DFT results

tetragonal Au2MgO4 (I41/a) was studied in r2SCAN meta-GGA, where its ΔE(VB1–VB2) equals 0.00 eV.
Within r2SCAN+rVV10, orthorhombic HfCa2Se4 (Pbam) is found to have a volume of 25 Å³ per atom.
Within r2SCAN meta-GGA, tetragonal PaLiPN (P4/nmm) is found to have an average Bader charge of Li of 0.85 e, an average Bader charge of Pa of 2.41 e, an average Bader charge of P of -1.76 e and an average Bader charge of N of -1.50 e.
Within r2SCAN+rVV10, monoclinic AsSe2 (C2) is found to have an in-plane conduction-band effective mass of 0.86 m₀, an electron density-of-states effective mass of 2.1 m₀, a Nc at 300 K of 7.6e+19 cm^-3, a gap to the next-higher conduction band of 0.03 eV, a hole mass of 0.51 m₀ and a hole eff. mass (in-plane) of 0.35 m₀.
Within r2SCAN+U, rhombohedral nickel(II) stannate (NiSnO3) (R3c) is found to have a bulk modulus B0 of 195 GPa.
Within r2SCAN meta-GGA, cubic PtNi7 (Fm-3m) is found to have an average Bader charge of Ni of 0.10 e and an average Bader charge of Pt of -0.71 e.
orthorhombic Pu3I3Cl5 (Amm2) was studied in r2SCAN+rVV10, where its E_form equals -2.0 eV/atom.
monoclinic WLa2LiO6 (P21/c) was studied in r2SCAN+U, where its me* equals 4.80 m₀.